MgCdSe2 (space group No. 186) by DFT-PBE → volume 28 Å³ per atom
NaAs (space group F-43m) by LAK → volume 35 Å³ per atom
ZrHfSi4 (space group No. 13) by DFT (LDA) → theoretical band gap 0.0 eV
Mn6SiSnC2 (space group P4/mmm), +1.2% biaxial strain in the (001) plane by DFT-PBEsol → lattice constant a 5.427 Å, lattice constant c 3.748 Å, density 7.527 g/cm³, mean distance to the nearest neighbour 2.051 Å, shortest distance from Si to its first shell of neighbours 2.613 Å, longest distance from Si to its first shell of neighbours 2.714 Å
InSbNi2O6 (space group No. 146), -3% (0001) biaxial strain by mBJ → net magnetic moment 0.0 μB per atom
beta-Ge3N4 (space group P63/m), +2.4% biaxial strain in the (0001) plane by DFT-PBEsol (remark: doubtful) → energy relative to the unstrained cell 17.06 meV/atom
cubic LaAlO3 by PBE+D4 → mean electron effective mass 0.56 electron masses
LuSi2NbO8 (space group I-4m2), +3% biaxial strain in the (001) plane by DFT-PBE → energy relative to the unstrained cell 19.23 meV/atom, mean in-plane stress, positive in tension 8.521 GPa
SnSi2Ge3 (space group No. 9) by GFN1-xTB (tight binding) → bulk modulus 75 GPa
Ag3In4Sb (space group No. 6) by PET-OMat-S (machine-learned potential) → formation energy 0.0 eV per atom
CdBiS2Cl, sheet by HSE06@PBE → theoretical band gap 2.1 eV
MnFeNi6 (space group No. 123), -2.4% (110) biaxial strain by DFT-PBE → density of states within about 0.2 eV of the Fermi level 0.725 states/eV per atom, spin polarisation near the Fermi level -35.96 %, largest spin moment on one atom 3.208 μB, energy relative to the unstrained cell 17.37 meV/atom, mean in-plane stress, positive in tension -9.978 GPa